RPBE on r²SCAN geometries gives one impact of a neutral 25 eV Xe atom on bare m-HfO2(-111) surface (along the surface normal, aiming point 0.1 Å from the uppermost Hf atom, trajectory missing O at the top by 1.69 Å and Hf 0.9 Å below the top by 0.10 Å, 0 K slab, at the instant of maximum force on the projectile) (remark: not checked against measurements; one trajectory, not a mean) a potential energy (relative to the slab at rest and the projectile far away) of 17.07 eV. r²SCAN+rVV10 on r²SCAN geometries gives one impact of a neutral 50 eV Ar atom on rearranged form of amorphous SiO2 with F (incident at 30° from the normal, on a line that passes 1.24 Å from O 2.6 Å below the top and 1.90 Å from Si 4.0 Å below the top, slab at 0 K, at the moment of the greatest force on the projectile) (remark: not checked against measurements; one trajectory, not a mean; a learned potential made the glass) a potential energy (relative to the slab at rest and the projectile far away) of 7.65 eV.